Calculated properties

PBE0 predicts that Na₂Cs₂OAt₂ (I4/mmm) has a c33 of 14.54 GPa, a c44 of 1.78 GPa and a Poisson's ratio νH in the Hill approximation of 0.322.